## Ti-doped t-ZrO2 (P42/nmc, 12.5% Ti on cation sites), +2% biaxial strain relative to the polar phase's (001) plane, lowest-energy orientation for this phase, one Zr28Ti4O64 SQS cell
HSE06 on r²SCAN+rVV10 geometries results
remark: the same calculation in r2SCAN+rVV10 missed its lab check; the tetragonal cell is distorted, and is tetragonal only on average
film energy relative to the polar orthorhombic phase (Pca2_1) film: -5.2 meV per formula unit

## hydroxylated α-Al2O3(0001) with 15.3 bridging OH per nm², reaction O-Si(OEt)3* + H2O → O-Si(OH)(OEt)2* + EtOH (co-reactant's ligand exchange; following O-H* + Si(OEt)4 → O-Si(OEt)3* + EtOH; the grafted Si is bonded to one O of the surface), simulation cell of area 1.37 nm²
r²SCAN+rVV10 results
remark: this method missed its lab check on barriers
activation energy from the adsorbed state: 1.55 eV
barrier height measured from the separated reactants: 0.88 eV
back-reaction barrier from the surface-bound products: 1.44 eV

## amorphous Ga-Zn oxide (Ga:Zn = 1:1), O atom (bonded to 3 Ga; 2.63 Å from the defect) at interstitial H (charge -1; as H on metal; nearest metals Ga at 1.5 Å, Zn at 2.1 Å, Ga at 2.7 Å, Zn at 2.9 Å and Ga at 3.1 Å)
r2SCAN results
remark: such values missed their lab check; a learned potential made the glass; usually not the lowest form at this charge
¹⁷O NMR quadrupolar coupling parameter C_Q: 5.02 MHz
EFG asymmetry parameter η: 0.53

## O adsorbed on clean Nb(110), coverage 4.3 nm⁻², cell area 0.92 nm²
r²SCAN+rVV10 results
remark: from a provisional projection
pre-modification mean ICOHP of the Nb-Nb back bonds that survive, at surface Nb that becomes bonded to 1 added O: -2.13 eV
mean ICOHP per intact Nb–Nb back bond in the modified surface, surface Nb carrying 1 added O: -1.99 eV

## a-In-Zn-O (cation ratio In:Zn = 1:3), Zn atom (bonded to 4 O; to 5 O without the defect; 3.95 Å from the defect) at an O vacancy (charge +2; the missing O was bonded to 4 Zn; nearest metals Zn at 1.9 Å, Zn at 2.1 Å, Zn at 2.4 Å, Zn at 2.9 Å and Zn at 2.9 Å)
HSE06 on r²SCAN geometries results
remark: such values missed their lab check; a learned potential made the glass
electric quadrupole interaction constant C_Q(⁶⁷Zn): 14.8 MHz

## transition state of the gas-phase reaction RuCp2 + Si(NH2)(OSiH3)3 → Ru(NH2)Cp + Si(OSiH3)3(cyclo[CHCHCHCHCH]), singlet path, step 1 of 2; second reactant: a molecular model of an amino group on oxide; surface modeled: silicon oxynitride
ωB97X-D3(BJ) results
remark: another of the model's groups binds in the highest saddle, which may lie too low
modulus of the imaginary frequency ω‡: 173 cm-1
sum of Hirshfeld atomic charges Σq over the fragment from reactant 1: 0.24 e

## fluorinated monoclinic HfO2(-111), with 18.3 F per nm², ligand transfer F* + SnCl2 → Cl* + SnFCl, which hands Cl to a top Hf atom (originally bonded to 5 F and 3 O), 1.31 nm² cell
RPBE//r²SCAN+rVV10 results
remark: not checked against measurements; the product has a lower form; the starting site has a lower form; the surface is metastable, as it has a lower form
energy of reaction between the separated reactants and the separated products: 2.40 eV

## (101) surface of α-cristobalite SiO2 with 4.9 Q³ silanols/nm², band of the Mo-Cl stretch of Cl bonded to Mo (one mode per cell) at the reacting site after the step O-MoCl4* + AlEt3 → O-MoEtCl3* + AlEt2Cl (earlier: MoCl5 binds at O-H and loses Cl as HCl), simulation cell of 1.6 nm²
rev-vdW-DF2 results
remark: the product may have lower forms
avg. bond length (stretching bonds): 2.256 angstrom